DFT results

r²SCAN+rVV10 gives amorphous Ge10Se90 (remark: a learned potential made the glass; this method failed its lab check; its conductivities tend to be low) a 100 K thermal conductivity by the Allen-Feldman (AF) method of 0.120 W/(m·K), a 150 K thermal conductivity by the Allen-Feldman (AF) method of 0.125 W/(m·K), a 200 K thermal conductivity by the Allen-Feldman (AF) method of 0.128 W/(m·K), a 250 K thermal conductivity by the Allen-Feldman (AF) method of 0.129 W/(m·K), a 400 K thermal conductivity by the Allen-Feldman (AF) method of 0.130 W/(m·K) and a 500 K thermal conductivity by the Allen-Feldman (AF) method of 0.131 W/(m·K).
HSE06 gives Br on O's site in amorphous Si4O5N2 (remark: this method failed its lab check in oxides; a learned potential made the glass; HSE06 spreads holes too much in silica) a SD of the (0/-1) level above EV over sites of 0.65 eV and a SD of the (+1/-1) level above EV over sites of 0.49 eV.
r²SCAN+rVV10 gives amorphous Ge20As30Te50 (remark: a learned potential made the glass; this method failed its lab check; its conductivities tend to be low) a 100 K thermal conductivity by the Allen-Feldman (AF) method of 0.126 W/(m·K), a 150 K thermal conductivity by the Allen-Feldman (AF) method of 0.132 W/(m·K), a 200 K thermal conductivity by the Allen-Feldman (AF) method of 0.134 W/(m·K), a 250 K thermal conductivity by the Allen-Feldman (AF) method of 0.135 W/(m·K), a 400 K thermal conductivity by the Allen-Feldman (AF) method of 0.136 W/(m·K) and a 500 K thermal conductivity by the Allen-Feldman (AF) method of 0.136 W/(m·K).
HSE06 gives a hydrogen-on-nitrogen substitution in amorphous Si42.86N57.14 (mean over sites, Fermi level at the valence band's top, against H2 molecules and N2 molecules) (remark: this method failed its lab check in oxides; a learned potential made the glass; a lower structure may be missing; the carrier often lies away from the defect) a ΔHf of the defect, charge state -1 of 6.69 eV.
r²SCAN gives amorphous Si52B48 oxide (remark: a learned potential made the glass) a static dielectric constant ε0 of 3.611.
r²SCAN+rVV10 predicts that amorphous Si31As19Se37Te13 (remark: a learned potential made the glass; this method failed its lab check; its conductivities tend to be low) has a 100 K thermal conductivity by the Allen-Feldman (AF) method of 0.125 W/(m·K), a 150 K thermal conductivity by the Allen-Feldman (AF) method of 0.136 W/(m·K), a 200 K thermal conductivity by the Allen-Feldman (AF) method of 0.143 W/(m·K), a 250 K thermal conductivity by the Allen-Feldman (AF) method of 0.146 W/(m·K), a 400 K thermal conductivity by the Allen-Feldman (AF) method of 0.151 W/(m·K) and a 500 K thermal conductivity by the Allen-Feldman (AF) method of 0.153 W/(m·K).
r²SCAN predicts that amorphous Zr31Cu27Mo26N16 (remark: a learned potential made the glass; not converged) has an absolute Seebeck coefficient at room temperature of 3.5 μV/K.
r²SCAN+rVV10 gives amorphous Ge29As12Te59 (remark: a learned potential made the glass) a vibrational specific heat (harmonic, T = 500 K) of 0.234 J g⁻¹ K⁻¹ and a vibrational specific heat (harmonic, T = 600 K) of 0.235 J g⁻¹ K⁻¹.